amorphous InGaZnO4 cooled from the melt at 3 K/ps, In atom (with a share of the trapped electrons; neighbours O at 2.14, 2.31 and 2.35 Å; nearest metal Zn at 2.77 Å; 2.56 Å from the defect) at interstitial H (charge -1; as a hydroxyl; nearest metals Ga at 2.4 Å, In at 2.6 Å, Ga at 2.7 Å, Ga at 2.9 Å and Zn at 3.1 Å) / LAK ΔSCF on r2SCAN geometries (remark: not checked against measurements; a learned potential made the glass; metals trap two of the electrons, and in HSE06 such forms are almost never as stable as charge +1; without the cell's charged background, about 0.2 eV higher per unit of positive charge) / core-level In 3d binding-energy shift (relative to its element's mean in the defect-free film) -0.12 eV
germanium, Au at an interstitial site, defect charge of +1 / r²SCAN (remark: rough, as an atom is too loosely held to be harmonic) / stretching force constant between Au and Ge (the 6 nearest Ge) 4.7 eV/Å²